Calculated properties

crystal  system  method  Wiberg bond index of the Ga–As bond to the leaving group  intrinsic atomic orbital partial charge on the central gallium atom [e]  IAO-derived partial atomic charge on the As being displaced [e]  Wiberg bond index of the newly formed Ga–F bond
the first intermediate in the aqueous cleavage of the Ga-As bond of Ga(OH)2(H2O)-AsH2 (a cluster model of GaAs) by HF  6 further explicit waters, etchant at 1 mol/L, a path on which the metal first binds the new group; at this point: with the bond whole and a new group other than water on the metal  ωB97M-V/SMD//B3LYP-D4  0.98  1.10  -0.11  0.52